Calculated properties

Calculations on tetragonal Li₃Cu₂P₂ (lithium copper phosphide) (P4̄m2, #115) (element: Li) with the filling of voids (a learned potential's choice of filling) yield a lithium uptake in atoms per formula unit of 1.